[GGA-PBEsol] In4GaP3As2 (Imm2): bulk modulus = 64 GPa
[r²SCAN] La4Al3Ga (C2/m): bulk modulus = 55 GPa
[SevenNet-0 (machine-learned potential)] FeCoPt (Imm2): bulk modulus = 171 GPa
[SevenNet-l3i5 (machine-learned potential)] Co3GaIn3 (R-3m): bulk modulus = 119 GPa